When a (11$\bar{2}$0)-oriented ordered Cd$_{0.4}$Hg$_{0.2}$Zn$_{0.4}$Se surface (R3m) (4.2-Å-thick slab) is calculated with PBEsol, the surface energy is 0.3 J/m2.
When TiNb$_{10}$ (C2/m) is calculated with HISS, the density of states within about 0.4 eV of the Fermi level is 1.169 states/eV per atom.
When Sc$_{6}$CuTeSe (P$\bar{6}$) is calculated with PBEsol, the longitudinal speed of sound in a polycrystal is 5.408 km/s, the transverse speed of sound in a polycrystal is 3.115 km/s and the elastic Debye temperature is 378.4 K.
When neutral Al on the Hf site in ordered HfGa$_{0.5}$Al$_{1.5}$ (R$\bar{3}$m) (periodic cell with 24 atoms) is calculated with rev-vdW-DF2, the density of states within about 0.4 eV of the Fermi level is 0.383 states/eV per atom.